First-principles data

compound  space group  system  method  result
PrTa2N4  Cmcm  -  r2SCAN meta-GGA  rigidity modulus 153 GPa; Young's modulus (Y) 384 GPa
orthorhombic Ga1 O2 Rb1  Pbca  zinc replacing gallium (Zn(Ga))  r2SCAN, against HSE06's band edges  ionisation energy of the defect's deepest level with respect to the closer band edge 1.82 eV; energy of the defect's acceptor level (E_VBM = 0) 1.82 eV; classical capture barrier 1.78 eV; E_peak of the acceptor emission 2.31 eV
SrCu4Zn8  I4/mmm  -  r2SCAN+rVV10  rigidity modulus 18 GPa; Young's modulus (Y) 51 GPa
olivine-type Ca2SiSe4  -  -  r2SCAN meta-GGA  K_0 38 GPa